Computed values

compound & space group & theory & calculated band-gap energy [eV] \\
\hline
BeSiBi$_2$ & I$\bar{4}$2d, No. 122 & r2SCAN+SOC & 0.00 \\
MgZrPdAl & F$\bar{4}$3m, No. 216 & MS2 & 0.00 \\